First-principles data

Formula  Symmetry  measured  Functional  Result
CoFe  R-3m  CoFe (CsCl type (B2), Pm-3m): saturation moment per atom = 2.35 μB (atomically ordered)  PBEsol  magnetic moment per atom 1.98 μB/atom
beta-silicon nitride  -  Si3N4 (amorphous): electron mass = 0.5 m_e (film, approximate value)  r2SCAN+rVV10  electron band mass 0.49 mₑ